Calculations on an M-phase (P21/c) HfO2 (-111) film with 6 layers of metal ions and vacuum on both sides (bare slab, 2 Sc_Hf + 1 V_O per 44 Å² cell, Sc in the topmost cation layer) with r2SCAN+rVV10 (remark: not checked against measurements) yield a mean effective coordination number of Sc of 5.3, a mean bond length of Sc of 2.106 Å, a mean Bader charge of Sc of 2.09 e, a shortest distance from Sc to Sc of 3.24 Å, a shortest distance from Sc to O vacancy of 2.25 Å and a mean change in the bond vectors far from the dopants of 0.01 Å.